Be3SiB2 in I-42d by AFQMC on cohesion (against r2SCAN) -> auxiliary-field quantum Monte Carlo correction to the cohesive energy -0.23 eV atom⁻¹
CaBe₂P₂ in P-3m1 by AFQMC on cohesion (against r2SCAN) -> auxiliary-field quantum Monte Carlo correction to the cohesive energy -0.10 eV atom⁻¹
Ca3PN in Pm-3m by AFQMC on cohesion (against r2SCAN) -> auxiliary-field quantum Monte Carlo correction to the cohesive energy -0.23 eV atom⁻¹
AgCu₂AsS₄ in I-42m by AFQMC on cohesion (against r2SCAN) -> auxiliary-field quantum Monte Carlo correction to the cohesive energy 0.01 eV atom⁻¹
zinc-blende BeO by AFQMC on cohesion (against r2SCAN+rVV10) -> auxiliary-field quantum Monte Carlo correction to the cohesive energy -0.22 eV atom⁻¹
BaPbZr₂O₆ in R3 by AFQMC on cohesion (against r2SCAN) -> auxiliary-field quantum Monte Carlo correction to the cohesive energy 0.11 eV atom⁻¹
B₅C₂ in Aea2 by AFQMC on cohesion (against r2SCAN) -> auxiliary-field quantum Monte Carlo correction to the cohesive energy -0.16 eV atom⁻¹
LiCd₂AuS₄ in Cmmm by AFQMC on cohesion (against r2SCAN) -> auxiliary-field quantum Monte Carlo correction to the cohesive energy 0.04 eV atom⁻¹
HgZnAs₄ in C2 by AFQMC on cohesion (against r2SCAN+rVV10) -> auxiliary-field quantum Monte Carlo correction to the cohesive energy -0.22 eV atom⁻¹
alpha-Al2O3 in R-3c by AFQMC on cohesion (against r2SCAN) -> auxiliary-field quantum Monte Carlo correction to the cohesive energy 0.02 eV atom⁻¹
LiMoAsS in R3m by AFQMC on cohesion (against r2SCAN+rVV10) -> auxiliary-field quantum Monte Carlo correction to the cohesive energy 0.21 eV atom⁻¹
NaSbN₂ in I-42d by AFQMC on cohesion (against r2SCAN) -> auxiliary-field quantum Monte Carlo correction to the cohesive energy 0.07 eV atom⁻¹
Ba₂MgMoO₆ in Fm-3m by AFQMC on cohesion (against r2SCAN) -> auxiliary-field quantum Monte Carlo correction to the cohesive energy -0.02 eV atom⁻¹
monoclinic BaBiO₃ in C2/m by AFQMC on cohesion (against r2SCAN) -> auxiliary-field quantum Monte Carlo correction to the cohesive energy 0.01 eV atom⁻¹
LiPN₂ in Pna2₁ by AFQMC on cohesion (against r2SCAN) -> auxiliary-field quantum Monte Carlo correction to the cohesive energy 0.06 eV atom⁻¹
CaYAlO4 in I4mm by AFQMC on cohesion (against r2SCAN) -> auxiliary-field quantum Monte Carlo correction to the cohesive energy -0.04 eV atom⁻¹
BaCdPF in P6₃mc by AFQMC on cohesion (against r2SCAN) -> auxiliary-field quantum Monte Carlo correction to the cohesive energy -0.08 eV atom⁻¹
Na₂AuAs in Cmcm by AFQMC on cohesion (against r2SCAN+rVV10) -> auxiliary-field quantum Monte Carlo correction to the cohesive energy -0.14 eV atom⁻¹
SrZrO₃ in R-3 by AFQMC on cohesion (against r2SCAN) -> auxiliary-field quantum Monte Carlo correction to the cohesive energy 0.05 eV atom⁻¹
zinc-blende AlP in F-43m by AFQMC on cohesion (against r2SCAN) -> auxiliary-field quantum Monte Carlo correction to the cohesive energy 0.08 eV atom⁻¹
SrAg₂O₂ in I4₁/amd by AFQMC on cohesion (against r2SCAN) -> auxiliary-field quantum Monte Carlo correction to the cohesive energy -0.08 eV atom⁻¹
Cs₂BaTe₂O₈ in Cm by AFQMC on cohesion (against r2SCAN) -> auxiliary-field quantum Monte Carlo correction to the cohesive energy -0.01 eV atom⁻¹
HgAuBr3 in Cm by AFQMC on cohesion (against r2SCAN+rVV10) -> auxiliary-field quantum Monte Carlo correction to the cohesive energy -0.10 eV atom⁻¹
Bi₂O₂Se in I4/mmm by AFQMC on cohesion (against r2SCAN) -> auxiliary-field quantum Monte Carlo correction to the cohesive energy 0.13 eV atom⁻¹